Simulation summary

When the neutral F interstitial (F(i)) in Re2SSe7W2 [P1] (supercell of 24 atoms) is calculated with r2SCAN+rVV10, the N(E) within ~0.4 eV of EF is 0.297 states/eV per atom.
When FeGa [R-3m] is calculated with PBEsol+DMFT, the maximum long-time d-shell magnetic moment in the paramagnetic phase is 1.635 Bohr magnetons and the largest equal-time local magnetic moment of any d shell is 2.237 Bohr magnetons.
We ran vdW-DF-C09 on the (101) AsCoNb4 surface [P4/mcc] (thickness t = 5.9 Å) and found that its N(E) within ~0.2 eV of EF is 0.960 states/eV per atom.
When the (110) α-BiLi surface (thickness t = 7.1 Å) is calculated with vdW-DF-C09 (remark: doubtful), the E_vac − EF is 4.06 eV.
We ran hybrid DFT (HSE06) on La substituting for Ba (next to 4 Ag and 3 Cu) in Ba2AgCu [Pmc21] (1 in 16) and found that its N(E) within ~0.4 eV of EF is 0.608 states/eV per atom.
We ran DFT (r2SCAN) on a neutral S-site vacancy (V(S)) (site 3 of 4) in S4Se3Sn4Te [Pm] (24-atom cell, chemical potentials of the pure elements) (remark: doubtful: it includes the strain energy of another functional's geometry) and found that its formation energy is 1.44 eV.
When a Nb substitutional on Ti (Nb(Ti)) in MgO8Ta2Ti [C2] (1/4 substitution) is calculated with hybrid DFT (HSE06) (remark: doubtful: it includes the strain energy of another functional's geometry), the ΔE_sub is 2.21 eV.
When Br2Cl2Re [Immm] is calculated with r2SCAN+rVV10, the largest single-site spin moment (m_max) is 1.198 Bohr magnetons.
We ran DFT-PBEsol on MgS2 [Pa-3] and found that its ΔEf is -1.00 eV/atom.
We ran DFT-PBEsol on the (10-11) Te4W3 surface [R-3] (thickness t = 14.1 Å) and found that its calculated energy band gap is 0.00 eV.
We ran PET-OMAD-S (machine-learned potential) on a neutral Hg-site vacancy (V(Hg)) in GeHgTe [P3m1] (27-atom cell, chemical potentials of the pure elements) and found that its formation energy is 0.35 eV.
We ran r2SCAN-L on NiPd3Se8 [C2/m] and found that its N(E) within ~0.4 eV of EF is 0.420 states/eV per atom.
We ran DFT (r2SCAN) on a F substitutional on O (F(O)) (site 2 of 4) in monoclinic Ba2CoO7Si2 (1/28 substitution) and found that its total spin moment per cell is 11 Bohr magnetons and its largest single-site spin moment (m_max) is 2.554 Bohr magnetons.
We ran PBEsol+DMFT on TiZrCN [R3m] and found that its maximum long-time d-shell magnetic moment in the paramagnetic phase is 0.070 Bohr magnetons and its largest equal-time local magnetic moment of any d shell is 1.472 Bohr magnetons.
When the (11-20) ordered In0.5Al0.5Se surface [R3m] (thickness t = 7.4 Å) is calculated with HISS, the electron affinity is 4.52 eV.
We ran TM on the (11-20) Na2O2Sr surface [P-3m1] (thickness t = 7.5 Å) and found that its electron affinity is 1.87 eV.
When Zn3In2Se6 [R3] is calculated with BEEF-vdW, the mean atomic volume is 27.2 Å^3/atom.
We ran MACE-MPA-0 (machine-learned potential) on a neutral vanadium-site vacancy (v(V)) in Ge2Mo5V [P-4m2] (32-atom cell, chemical potentials of the pure elements) and found that its formation energy is 2.14 eV.
When the (001) As2CuMn2O8 surface [P-1] (thickness t = 12.3 Å) is calculated with DFT (r2SCAN), the largest single-site spin moment (m_max) is 4.310 Bohr magnetons.
We ran r2SCAN+rVV10 on a neutral Sn-on-Ge antisite in a sheet of Ge2SnF8 (33-atom cell) (remark: doubtful) and found that its electron affinity is 3.04 eV.
When the (001) Co5Ni2 surface [C2/m] (thickness t = 16.2 Å) is calculated with DFT (r2SCAN), the surface formation energy is 2.66 J/m2.
When the (110) B2CoFe2Pt surface [Fmm2] (thickness t = 5.5 Å) is calculated with HISS (remark: doubtful: the run may have ended in a false, metastable or unconverged electronic or spin state), the E_vac − EF is 4.33 eV.
We ran DFT (r2SCAN) on Ag7Cu [P-1] and found that its unit cell dimension a is 4.935 Å, its lattice parameter b is 4.968 Å and its c is 5.771 Å.
We ran DFT (r2SCAN) on a Cd substitutional on Au (Cd(Au)) in AgAuF6 [R-3] (1/4 substitution) (remark: doubtful: it relaxed to a cell whose proportions differ from the given one's by over 8%) and found that its calculated largest gap near EF is 0.311 eV and its calculated gap between the highest occupied and lowest unoccupied levels is 0.000 eV.